DFT results

gaseous Cu(nacnac)(CNMe), name: (N,N'-dimethyl-2,4-pentanediiminato)(methyl isocyanide)copper
functional: ωB97M-V without VV10//ωB97X-D3(BJ)
dipole moment: 5.42 D

an isolated pair of neutral Lu and Re atoms, lowest electronic state found, positive if the Re end is positive
functional: scalar-relativistic r2SCAN
electric dipole moment at an internuclear distance of 0.9 Å: 0.43 D
electric dipole moment at an internuclear distance of 1 Å: 0.52 D
electric dipole moment at an internuclear distance of 1.1 Å: 0.40 D
electric dipole moment at an internuclear distance of 1.2 Å: 0.08 D
electric dipole moment at an internuclear distance of 1.3 Å: -0.37 D
electric dipole moment at an internuclear distance of 1.4 Å: -0.90 D

gaseous Os3(CO)10H2, from the crystal with space group P-1, 2 formula units per primitive cell
functional: rev-vdW-DF2
dipole moment: 1.16 D
lowest harmonic vibrational wavenumber: 34 cm⁻¹
mean distance between bonded osmium and carbon atoms: 1.924 Å
mean Os-Os bond length: 2.843 Å
mean d(Os···Os), bridged: 2.702 Å

gaseous SiI2(OH)2
functional: ωB97X-D3(BJ)
dipole moment: 0.70 D

gaseous W(NH2)2Cp2
functional: ωB97X-D3(BJ)
dipole moment: 1.94 D

gaseous Rh(SiH2Cl)(acac)(cod)Cl, acac: acetylacetonate, cod: 1,5-cyclooctadiene
functional: ωB97X-D3(BJ)
remark: a species has a lower, rearranged form
dipole moment: 5.24 D

gaseous Zr(N(CH3)2)3(CH3O)
functional: ωB97X-D3(BJ)
dipole moment: 0.29 D

gaseous Ta(CH3S)I4
functional: ωB97X-D3(BJ)
dipole moment: 1.86 D

gaseous Ta(N(CH3)2)(CH3)2Cl2
functional: ωB97X-D3(BJ)
dipole moment: 3.00 D

gaseous SiBr3SiCl3
functional: ωB97X-D3(BJ)
dipole moment: 0.18 D

gaseous WO2(NH2)2
functional: ωB97X-D3(BJ)
dipole moment: 4.40 D

gaseous Zn2(C7H21N2SSi2)2(Me)2 (C7H21N2SSi2 has SMILES C[S+]([N-][Si](C)(C)C)[N-][Si](C)(C)C), from the crystal with space group P21/c, 4 formula units per primitive cell
functional: rev-vdW-DF2
dipole moment: 3.03 D
mean distance between bonded zinc and nitrogen atoms: 2.055 Å
mean distance between bonded zinc and carbon atoms: 1.972 Å

gaseous Ru(C2H5)Cl3
functional: ωB97X-D3(BJ)
remark: a ground state's spin is unsure
dipole moment: 3.15 D

gaseous Ru(Me-amd)2(SiH3)2(CO), Me-amd: N,N'-dimethylacetamidinate
functional: ωB97X-D3(BJ)
remark: a species has a lower, rearranged form
dipole moment: 6.85 D

gaseous MoH3Cp(CO)2
functional: ωB97X-D3(BJ)
dipole moment: 3.63 D

gaseous RuH(PhEt)F, PhEt: ethylbenzene
functional: ωB97X-D3(BJ)
dipole moment: 5.59 D